{"compound": "rhombohedral GaPb2SbO6", "space_group": "R3", "method": "r2SCAN meta-GGA", "ion-clamped dielectric constant (r²SCAN)": 5.59}
{"compound": "monoclinic BeNaAsO4", "space_group": "Cc", "method": "r2SCAN meta-GGA", "ion-clamped dielectric constant (r²SCAN)": 2.66}
{"compound": "Rb2TeBr2F4", "space_group": "I4/mmm", "method": "r2SCAN meta-GGA", "ion-clamped dielectric constant (r²SCAN)": 2.96}
{"compound": "SrBiO2Br", "space_group": "Cmcm", "method": "r2SCAN meta-GGA", "ion-clamped dielectric constant (r²SCAN)": 4.17}
{"compound": "orthorhombic BaLi2P2O7", "space_group": "Cmm2", "method": "r2SCAN meta-GGA", "ion-clamped dielectric constant (r²SCAN)": 2.74}
{"compound": "orthorhombic PbSbO2I", "space_group": "Cmcm", "method": "r2SCAN meta-GGA", "ion-clamped dielectric constant (r²SCAN)": 6.50}
{"compound": "Ba2HgWO6", "space_group": "R-3", "method": "r2SCAN meta-GGA", "ion-clamped dielectric constant (r²SCAN)": 5.05}
{"compound": "orthorhombic Li2B2O3F2", "space_group": "Ccc2", "method": "r2SCAN meta-GGA", "ion-clamped dielectric constant (r²SCAN)": 2.27}
{"compound": "monoclinic Li2SiP2", "space_group": "Cc", "method": "r2SCAN meta-GGA", "ion-clamped dielectric constant (r²SCAN)": 7.79}
{"compound": "orthorhombic TiGe2O6", "space_group": "Pbcn", "method": "r2SCAN meta-GGA", "ion-clamped dielectric constant (r²SCAN)": 5.03}
{"compound": "NaLi2Sb", "space_group": "Fm-3m", "method": "r2SCAN meta-GGA", "ion-clamped dielectric constant (r²SCAN)": 7.76}
{"compound": "CsBiTa2O7", "space_group": "Amm2", "method": "r2SCAN meta-GGA", "ion-clamped dielectric constant (r²SCAN)": 4.16}